Compound	Space group	Case	Theory	Remark	Work function φ [eV]
UWC2	No. 62	(100) surface plane, 11.2 Å thick film	DFT (PBEsol)	-	3.89
Sc4Ir2Si	-	film, in (0001) orientation,, ~15 Å thick, indexed on the ordered crystal's axes, outermost Sc replaced by Hf	DFT (r2SCAN)	-	2.88
Ba2PdGa2	-	film, in (001) orientation,, ~11 Å thick, indexed on the ordered crystal's axes, outermost Ga replaced by Al	DFT (PBEsol)	-	2.58
MgGa2	-	film, in (0001) orientation,, ~10 Å thick, outermost Ga replaced by In	rVV10	-	4.25
TaSnS4	No. 12	two-dimensional crystal, 3-layer slab	DFT (LDA)	doubtful	5.96
Ta3Nb4	No. 139	(110) surface plane, 4.6 Å thick film	hybrid DFT (HSE06)	-	4.51
VSnS2Se2	No. 6	two-dimensional crystal, 2-layer slab	DFT (r2SCAN)	doubtful	5.99
MgPtNiAl	F-43m	(110) surface, 17.0 Å film	r2SCAN-L	-	4.33
Hf5NbRu6	Immm	(001) surface, 6.8 Å film	DFT (r2SCAN)	-	4.39
Zr2NiZn3	-	film, in (10-10) orientation,, ~9 Å thick, indexed on the ordered crystal's axes, outermost Zn replaced by Li	DFT (PBEsol)	-	3.54
VWAsP	No. 31	(010) surface plane, 11.4 Å thick film	rMS-RPBEl	-	4.65
Ge2Te3	No. 162	two-dimensional crystal, 2-layer slab	r2SCAN+rVV10	-	5.08
ScZrCoSi2	No. 12	(001) surface plane, 8.2 Å thick film	DFT (PBEsol)	-	3.49
CaIrGa3	No. 107	(100) surface plane, 4.2 Å thick film	DFT (r2SCAN)	-	3.41
tin arsenide	-	film, in (110) orientation,, roughly 12 angstroms thick	DFT (PBEsol)	-	4.53
TaNb2W8	No. 12	(001) surface plane, 13.7 Å thick film	vdW-DF-cx	-	3.37